{"formula": "TiTa₂Ge₂Si₄", "sg": "C2, no. 5", "case": "neutral tantalum vacancy defect (Vac_Ta), 27-site supercell, all Δμ = 0 relative to the elemental phases", "xc": "DFT-PBEsol", "remark": "doubtful: it includes the strain energy of another functional's geometry", "energy of formation [eV]": 3.6}
{"formula": "MnBi₂Se₂Te₂", "sg": "R3̄m, no. 166", "xc": "PBE+D3(BJ)", "CBM effective mass [m_0]": 0.87}
{"formula": "Sc₂In₂AlN₅(100) surface", "sg": "C2/m, no. 12", "case": "slab thickness = 13.7 Å", "xc": "DFT-PBEsol", "work function [eV]": 5.1}
{"formula": "TaNbAs₄(010) surface", "sg": "Cm, no. 8", "case": "slab thickness = 5.1 Å", "xc": "MACE-MPA-0 (machine-learned potential)", "surface energy γ [J m⁻²]": 1.5}
{"formula": "Pt2Mo-type MoNi₂(110) surface", "case": "slab thickness = 10.5 Å", "xc": "DFT-PBE", "work function [eV]": 5.0}
{"formula": "Ti2CoNiSi2", "sg": "Pmn21", "xc": "MACE-MPA-0 (machine-learned potential)", "VRH shear modulus G [GPa]": 83.20, "E_Hill [GPa]": 215.5}
{"formula": "SnBiSbS₄", "case": "neutral antimony vacancy defect (Vac_Sb) in a sheet, 28-site supercell, all Δμ = 0 relative to the elemental phases", "xc": "PBE+D3(BJ)", "remark": "doubtful: it includes the strain energy of another functional's geometry", "energy of formation [eV]": 2.2}
{"formula": "Ti₉WGe₆", "sg": "Amm2, no. 38", "case": "silicon-on-germanium substitution (Si_Ge) (site 2 of 4), 1 in every 12 substituted", "xc": "DFT-PBE", "density of states N(E) averaged over approximately EF ± 0.4 eV [states/eV per atom]": 0.798}
{"formula": "SiSe2", "sg": "I-42d", "measured": "SiSe2 (phase not stated): density = 3.665 g/cm³", "xc": "DFT-PBE", "unit cell dimension a [Å]": 5.979, "cell length c [Å]": 9.211, "mass density [g/cm3]": 3.752, "avg. NN distance rNN [Å]": 2.312, "shortest interatomic contact [Å]": 2.312}
{"formula": "delta′-NbN(101̄0) surface", "sg": "P6₃/mmc, no. 194", "case": "slab thickness = 10.2 Å", "measured": "NbN (phase not stated): work function = 3.92 eV", "xc": "DFT-PBEsol", "work function [eV]": 3.8}
{"formula": "BNbO4", "sg": "I41/amd", "case": "(110) surface, 6.5 Å film", "xc": "SevenNet-l3i5 (machine-learned potential)", "surface energy γ [J m⁻²]": 1.3}
{"formula": "GaAlS3", "sg": "C2/m", "case": "(001) surface, 6.9 Å film", "xc": "CHGNet 0.3.0 (machine-learned potential)", "surface energy γ [J m⁻²]": 0.4}
{"formula": "bcc Mo(110) surface", "case": "slab thickness = 13.4 Å", "measured": "Mo (Im-3m): mean surface energy = 2.6 J/m²", "xc": "optB86b-vdW", "remark": "doubtful: it includes the strain energy of another functional's geometry", "surface energy γ [J m⁻²]": 3.2}
{"formula": "TiMo₂(010) surface", "sg": "Fmmm, no. 69", "case": "slab thickness = 11.4 Å", "xc": "DFT-PBE", "avg. NN distance rNN [Å]": 2.693, "separation of the film's two opposite outermost atomic planes [Å]": 9.172, "shortest interatomic contact [Å]": 2.650}
{"formula": "Ca₃PbF₈", "sg": "P4/mmm, no. 123", "case": "gold-on-lead substitution (Au_Pb), 1 in every 4 substituted", "xc": "SevenNet-0 (machine-learned potential)", "substitution energy E_sub [eV]": 4.8}
{"formula": "SnSb₂Te₄", "sg": "R3̄m, no. 166", "case": "nanosheet, 2-layer", "xc": "DFT (LDA)", "electron affinity [eV]": 4.6}